Calculated properties

Cu(hfac)(cod) adsorbed on Cu(111), cod: 1,5-cyclooctadiene, hfac: hexafluoroacetylacetonate | optB88-vdW//rev-vdW-DF2 (remark: the same calculation in rev-vdW-DF2 missed its lab check; some starts fell apart, so it may be short-lived) | adsorption energy (negative if bound): -1.35 eV | formation energy (against Cu(s), CH4(g), H2O(g), HF(g) and H2(g)): 16.21 eV
SiCl₄/m-WO₃(001) (clean surface), molecular adsorption, coverage 0.92 nm⁻² | RPBE-D3//r2SCAN+rVV10 (remark: not checked against measurements) | adsorption energy (negative if bound): -0.44 eV
atomic N adsorbed on fluorinated monoclinic ZrO2(-111), with 18.0 F per nm², coverage of 0.75 × 10¹⁴ cm⁻² | HSE06-D3//r2SCAN+rVV10 (remark: not checked against measurements; distant slab atoms move, so it may depend on the cell's size; the surface is metastable, as it has a lower form; a bond of the surface opens) | adsorption energy (negative if bound): -0.69 eV | adsorption energy (against half a free N2 molecule): 4.21 eV
NO adsorbed on the Si-terminated NiSi₂(111) surface | r2SCAN+rVV10//rev-vdW-DF2 (remark: the same calculation in rev-vdW-DF2 missed its lab check; the surface itself rearranges) | adsorption energy (negative if bound): -1.42 eV | formation energy (against NH3(g), H2O(g) and H2(g)): 3.04 eV
atomic H adsorbed on bare NiO(100), coverage 0.73 per nm² | HSE06-D3//r2SCAN+rVV10 (remark: not checked against measurements; no Hubbard U) | adsorption energy (negative if bound): -1.07 eV | adsorption energy (against half a free H2 molecule): 1.19 eV
EtSH adsorbed on hydroxylated α-Al2O3(0001), with 15.3 bridging OH per nm², coverage 0.73 per nm², intact | RPBE-D3//r2SCAN+rVV10 (remark: not checked against measurements) | adsorption energy (negative if bound): -0.60 eV
HNMe2 adsorbed on hydroxylated wurtzite ZnO(10-10), with 3.0 terminal OH, 3.0 bridging OH and 3.0 H2O per nm², molecular adsorption, coverage 0.75 nm⁻² | RPBE-D3//r2SCAN+rVV10 (remark: not checked against measurements) | adsorption energy (negative if bound): -0.70 eV
HI on I-precovered Ru(0001) (5.9 I/nm²), 1.02 nm² surface supercell | rev-vdW-DF2 (remark: this method missed its lab check on clean surfaces) | adsorption energy (negative if bound): -0.74 eV
CH₃NC(CH₃)NCH₂ adsorbed on the ScSi (010) face terminated by scandium and silicon (c axis shortest, b axis longest) | rev-vdW-DF2 (remark: this method missed its lab check; the program warned about an electronic state) | adsorption energy (negative if bound): -3.31 eV | formation energy (against CH4(g), NH3(g) and H2(g)): 2.83 eV
Cu-precovered (21.9 nm⁻²), Al-terminated θ-CuAl₂(001) with adsorbed Al(CH₃)₃, 1.46 nm² surface supercell | optB88-vdW//rev-vdW-DF2 (remark: the same calculation in rev-vdW-DF2 missed its lab check on clean surfaces; the surface itself rearranges; the layer rearranges into a lower form than its reference; an adsorbed state may be short-lived; the layer has a lower arrangement that the search missed; the layer is metastable) | adsorption energy (negative if bound): -1.55 eV | change in adsorption energy from the clean surface (positive if weaker): -0.52 eV
atomic I adsorbed on Si-terminated TaSi2(10-12) precovered with 6.5 I per nm², 1.53 nm² surface supercell | RPBE//rev-vdW-DF2 (remark: the same calculation in rev-vdW-DF2 missed its lab check on clean surfaces; the search may have missed a lower arrangement of the layer) | adsorption energy (negative if bound): -0.25 eV
CH4 adsorbed on Rh(111) precovered with 6.0 CH3 per nm², 1.01 nm² cell | rev-vdW-DF2 (remark: this method missed its lab check on clean surfaces; the search may have missed a lower arrangement of the layer) | adsorption energy (negative if bound): -0.17 eV | change in adsorption energy from the clean surface (positive if weaker): -0.02 eV